Simulation summary

* Mo(CO)6(ads) on TiN(111) with NH termination, one NH on every next nitrogen lattice site, coverage 1.08 per nm², intact: r²SCAN+rVV10 (remark: an idealized termination) shortest adsorbate-surface O(ads)···H(surf) contact (non-bonded) 2.40 Å
* O2 on the GaN(0001) surface with 3/4 ML OH and 1/4 ML H2O on the top Ga atoms, coverage 0.95 per nm², intact: r²SCAN+rVV10 (remark: the slab has an unscreened polarization field; the surface is metastable, as it has a lower form) shortest adsorbate-surface O(ads)···H(surf) contact (non-bonded) 2.38 Å, largest change in O–O bond distance upon adsorption 0.000 Å